MgMn6Sn6 (P6/mmm); DFT (LDA); total magnetic moment per atom: 1.00 μB/atom
ZrV2SSe5 (P3m1), -3.6% biaxial strain in the (0001) plane; PBE+D3(BJ); total magnetic moment per atom: 0.15 μB/atom
V2S3Te (P3m1), lattice fixed to that of Mo2S3Te; PBE+D3(BJ); total magnetic moment per atom: 0.27 μB/atom
RbFeCl3 (P63/mmc), -1% biaxial strain in the (0001) plane; HSEsol; total magnetic moment per atom: 0.80 μB/atom
CaNi2F8 (I422); PBE+U; total magnetic moment per atom: 0.18 μB/atom
CdCl2-type CoCl2, -1.6% strain applied along the [11-20] axis; rVV10; total magnetic moment per atom: 1.00 μB/atom
Zn2Co3NiO8 (R-3m); PBE+U; total magnetic moment per atom: 0.07 μB/atom
CrC (I4/mmm), on the lattice of CrN; TPSS; total magnetic moment per atom: 0.00 μB/atom
V6GaGe (Pm-3); DFT (PBE); total magnetic moment per atom: 0.21 μB/atom
EuPtAlGe2 (Imm2); DFT (PBEsol); total magnetic moment per atom: 1.35 μB/atom
rutile MoO2 (P42/mnm), -3% uniaxial strain along [110], other dimensions held; DFT (PBE); total magnetic moment per atom: 0.66 μB/atom
TiVP2S6, two-dimensional crystal, in-plane strain: +0.8%, biaxial; DFT (LDA); total magnetic moment per atom: 0.10 μB/atom
Ti2TaNbO8 (Pnc2); DFT (LDA); total magnetic moment per atom: 0.00 μB/atom
MgFeF5 (C2/c); DFT (r2SCAN); total magnetic moment per atom: 0.00 μB/atom
MnRuIrSn7 (Fmm2); DFT (PBE); total magnetic moment per atom: 0.00 μB/atom
L12 Pt3Fe; DFT (PBE); total magnetic moment per atom: 1.08 μB/atom [observed: Pt3Fe (disordered, Fm-3m): saturation moment per atom = 1 μB (disordered by plastic deformation, 24.9 at.% Fe)]